First-principles data

GGA-PBE predicts that the NNbTa(100) surface (P4/nmm, tetragonal) (6.3 Å thick) has a surface formation energy of 2.40 J/m². PW91 gives the Al4Co3(001) surface (C2/m, monoclinic) (13.5 Å thick) a work function Φ of 4.04 eV.